Calculated properties

crystal & symmetry & system & functional & remark & surface energy [J m⁻²] & lab value \\
\hline
Al3BiAsSb & P3m1 & (11-20) face, 4.3 Å thick film & DFT-PBEsol & - & 0.48 & - \\
monoclinic CuF2 & P21/c & (001) surface, 7.0 Å film & PET-MAD-S 1.6 (machine-learned potential) & - & 0.84 & - \\
ordered Mg0.5Hg0.5Se0.5Te0.5 & R3m & (11-20) face, 6.7 Å thick film & SevenNet-0 (machine-learned potential) & - & 0.24 & - \\
cadmium(II) chloride & Pnnm & (001) face, 7.8 Å thick film & DFT (LDA) & doubtful: it includes the strain energy of another functional's geometry & 0.40 & - \\
Ti2CSi & Pmn21 & (100) face, 6.0 Å thick film & PET-OMat-S (machine-learned potential) & - & 1.92 & - \\
digallium pentatelluride & I4/m & (100) face, 11.8 Å thick film & DFT (LDA) & doubtful: it includes the strain energy of another functional's geometry & 0.31 & - \\
B20 RuGe & - & (001) face, 12.2 Å thick film & DFT (LDA) & doubtful: it includes the strain energy of another functional's geometry & 2.06 & - \\
fluorite-type nickel disilicide & - & (111) face, 9.3 Å thick film & DFT (LDA) & - & 1.27 & - \\
rock-salt HfN & Fm-3m & (001) surface, 11.3 Å film & PET-OMAD-S (machine-learned potential) & - & 1.45 & - \\
ordered PbS0.8Te0.2 & C2/m & (010) face, 8.6 Å thick film & PET-OMat-S (machine-learned potential) & - & 0.22 & - \\
InGaSTe & Pmn21 & (100) surface, 8.2 Å film & DFT-PBE & doubtful: it includes the strain energy of another functional's geometry & 0.06 & - \\
Al & Fm-3m & (111) surface, 14.0 Å film & EAM (force field) & - & 0.87 & Al (Fm-3m): mean surface energy 0.98 J/m² \\